Calculated properties

The N_O defect in ZnO (neutral, 1 unpaired electron, 1e20 defects/cm³) was studied in HSE06 (partly with r2SCAN force constants) + T-matrix and Boltzmann transport (remark: the same calculation in r2SCAN missed its lab check; leaves out scattering by the defect's spin or reorientation; the change in the bonds probably reaches beyond the atoms calculated; the longest shear waves are probably too slow), where its mean phonon-defect scattering rate from the force-constant change alone (0.5 THz) equals 0.34 ns⁻¹ and its mean phonon-defect scattering rate from the force-constant change alone (1 THz) equals 3.5 ns⁻¹.
The Na_In defect in ZnInGaO4 [R3m] (ordered model, neutral, 1e20 defects/cm³) was studied in r2SCAN + T-matrix and Boltzmann transport (remark: this method missed its lab check; the real, disordered material conducts heat much less well), where its mean phonon-defect scattering rate from the force-constant change alone (0.5 THz) equals 0.16 ns⁻¹, its mean phonon-defect scattering rate from the force-constant change alone (1 THz) equals 3.0 ns⁻¹, its mean phonon-defect scattering rate from the force-constant change alone (1.5 THz) equals 22 ns⁻¹, its mean phonon-defect scattering rate from the force-constant change alone (2 THz) equals 98 ns⁻¹, its mean phonon-defect scattering rate from the force-constant change alone (3 THz) equals 100 ns⁻¹ and its mean phonon-defect scattering rate from the force-constant change alone (4 THz) equals 120 ns⁻¹.
Within r2SCAN + T-matrix and Boltzmann transport, the Cd_Si defect in 4H-SiC [P6_3mc] (4H polytype, hexagonal (h) Si site, charge +1, 3 unpaired electrons, no free-carrier scattering, 1e20 defects/cm³) (remark: this method missed its lab check on dopants that give free carriers; the defect's scattering is probably a little low; leaves out scattering by the defect's spin or reorientation) is found to have a mean phonon-defect scattering rate from the force-constant change alone (2 THz) of 0.33 ns⁻¹, a mean phonon-defect scattering rate from the force-constant change alone (3 THz) of 1.7 ns⁻¹, a mean phonon-defect scattering rate from the force-constant change alone (4 THz) of 6.1 ns⁻¹, a mean phonon-defect scattering rate from the force-constant change alone (6 THz) of 79 ns⁻¹, a mean phonon-defect scattering rate from the force-constant change alone (8 THz) of 130 ns⁻¹ and a mean phonon-defect scattering rate from the force-constant change alone (12 THz) of 84 ns⁻¹.